{"formula": "γ-TiCu", "sg": "P4/nmm", "case": "(001) slab", "xc": "RPBE", "RPBE adsorption energy of O [eV]": -1.043}
{"formula": "NiRhAs", "sg": "P4/nmm", "case": "(111) surface", "xc": "RPBE", "RPBE adsorption energy of O [eV]": 0.82, "CO adsorption energy (RPBE) [eV]": -1.52, "RPBE adsorption energy of O relative to that of CO [eV]": 2.34}
{"formula": "CaNiN (calcium nickel nitride)", "sg": "P4₂/mmc", "case": "(001) slab", "xc": "RPBE", "RPBE adsorption energy of O [eV]": 0.59, "CO adsorption energy (RPBE) [eV]": -1.07, "RPBE adsorption energy of O relative to that of CO [eV]": 1.66}
{"formula": "PtTe₅", "sg": "P2/m", "case": "(001) slab", "xc": "RPBE", "remark": "relaxed again to a volume 10% larger than its try's", "RPBE adsorption energy of O [eV]": 1.849, "OOH adsorption energy (RPBE) [eV]": 4.47, "RPBE adsorption energy of O relative to that of OOH [eV]": -2.62}
{"formula": "MgSc₆S₈", "sg": "Fm3̄m", "case": "(100) slab", "xc": "RPBE", "RPBE adsorption energy of O [eV]": -0.51, "CO adsorption energy (RPBE) [eV]": -0.44, "RPBE adsorption energy of O relative to that of CO [eV]": -0.07}
{"formula": "Fe₄CoAl₂", "sg": "R3̄m", "case": "(112̄0) slab, slab: large", "xc": "RPBE", "RPBE adsorption energy of O [eV]": -0.624}
{"formula": "Ag₈Au", "sg": "I4/mmm", "case": "(301) slab", "xc": "RPBE", "remark": "relaxed again to a volume 10% larger than its try's", "RPBE adsorption energy of O [eV]": 2.21}
{"formula": "Fe₂Si (diiron silicide)", "sg": "P3̄m1", "case": "(112̄0) slab, slab: large", "xc": "RPBE", "RPBE adsorption energy of O [eV]": -0.385}
{"formula": "CaCu5-type YNi₅", "case": "(0001) slab, slab: large", "xc": "RPBE", "RPBE adsorption energy of O [eV]": -0.722}
{"formula": "BaPdZn", "sg": "P6₃/mmc", "case": "(101̄2) slab", "xc": "RPBE", "RPBE adsorption energy of O [eV]": -1.15}
{"formula": "full-Heusler ScPd₂Sn", "case": "(110) slab", "xc": "RPBE", "RPBE adsorption energy of O [eV]": -1.12, "CO adsorption energy (RPBE) [eV]": -1.00, "RPBE adsorption energy of O relative to that of CO [eV]": -0.115}
{"formula": "ordered In₀.₇₅Ga₀.₂₅Bi", "sg": "P4̄3m", "case": "(110) slab", "xc": "RPBE", "remark": "relaxed again to a volume 11% larger than its try's", "RPBE adsorption energy of O [eV]": 0.69, "CO adsorption energy (RPBE) [eV]": -0.07, "RPBE adsorption energy of O relative to that of CO [eV]": 0.77}
{"formula": "HfZr₂Mn₈Al", "sg": "Cm", "case": "(001) slab, slab: large", "xc": "RPBE", "remark": "relaxed again to a volume 9% smaller than its try's", "RPBE adsorption energy of O [eV]": -2.41}
{"formula": "CuGeAsSe", "sg": "R3m", "case": "(0001) slab", "xc": "RPBE", "RPBE adsorption energy of O [eV]": 1.12}
{"formula": "CeCuAsH", "sg": "P4/nmm", "case": "(102) surface, slab: large", "xc": "RPBE", "RPBE adsorption energy of O [eV]": -2.221}
{"formula": "Fe3Zn4", "sg": "P63/m", "case": "(0001) surface", "xc": "RPBE", "RPBE adsorption energy of O [eV]": -0.28, "RPBE adsorption energy of C [eV]": 2.08, "RPBE adsorption energy difference E_ads(C) − E_ads(O) [eV]": 2.36}
{"formula": "kagome iron monostannide", "case": "(0001) slab", "xc": "RPBE", "RPBE adsorption energy of O [eV]": -0.14, "CO adsorption energy (RPBE) [eV]": -1.39, "RPBE adsorption energy of O relative to that of CO [eV]": 1.25}
{"formula": "Fe3CoAl4", "sg": "I4/mmm", "case": "(101) surface, slab: large", "xc": "RPBE", "RPBE adsorption energy of O [eV]": -0.774}
{"formula": "B35 iron monogermanide", "case": "(0001) slab, slab: large", "xc": "RPBE", "RPBE adsorption energy of O [eV]": 0.188}
{"formula": "Hf₄ZrN₄", "sg": "I4/m", "case": "(001) slab", "xc": "RPBE", "RPBE adsorption energy of O [eV]": -2.316}
{"formula": "Fe₅Ni₃", "sg": "Cmmm", "case": "(221) slab", "xc": "RPBE", "RPBE adsorption energy of O [eV]": -0.64}
{"formula": "Y₃Ge₅", "sg": "Fdd2", "case": "(031) slab", "xc": "RPBE", "RPBE adsorption energy of O [eV]": -1.411}
{"formula": "ZnV₂O₄", "sg": "Fd3̄m", "case": "(100) slab", "xc": "RPBE", "RPBE adsorption energy of O [eV]": -0.75}
{"formula": "LiHfSe₂", "sg": "P3̄m1", "case": "(101̄2) slab, slab: large", "xc": "RPBE", "RPBE adsorption energy of O [eV]": -0.82, "SH adsorption energy (RPBE) [eV]": -0.91, "RPBE adsorption energy of O relative to that of SH [eV]": 0.09}
{"formula": "Sc₂O", "sg": "I4₁/amd", "case": "(001) slab", "xc": "RPBE", "RPBE adsorption energy of O [eV]": -3.39}
{"formula": "TiNi₂Cu", "sg": "Pmmn", "xc": "RPBE", "RPBE adsorption energy of O [eV]": -0.90}
{"formula": "ordered In₀.₇₅Ga₀.₂₅Sb", "sg": "P4̄3m", "case": "(100) slab", "xc": "RPBE", "remark": "relaxed again to a volume 9% larger than its try's", "RPBE adsorption energy of O [eV]": 0.84, "CO adsorption energy (RPBE) [eV]": -0.03, "RPBE adsorption energy of O relative to that of CO [eV]": 0.87}
{"formula": "Cu₃FeS₄", "sg": "I4̄2m", "case": "(112) slab", "xc": "RPBE", "RPBE adsorption energy of O [eV]": 1.63, "OH adsorption energy (RPBE) [eV]": 0.38, "RPBE adsorption energy of O relative to that of OH [eV]": 1.25}
{"formula": "C15 MgCu₂", "xc": "RPBE", "remark": "−0.55 eV and −0.52 eV on other faces", "RPBE adsorption energy of O [eV]": -0.84}
{"formula": "NdNi2Ge2", "sg": "I4/mmm", "case": "(103) surface", "xc": "RPBE", "RPBE adsorption energy of O [eV]": -0.70, "CO adsorption energy (RPBE) [eV]": -1.19, "RPBE adsorption energy of O relative to that of CO [eV]": 0.49}
{"formula": "B1 hafnium(IV) carbide", "case": "(100) slab", "xc": "RPBE", "RPBE adsorption energy of O [eV]": 0.13}
{"formula": "UTaC2", "sg": "R-3m", "case": "(10-14) surface", "xc": "RPBE", "RPBE adsorption energy of O [eV]": -1.10}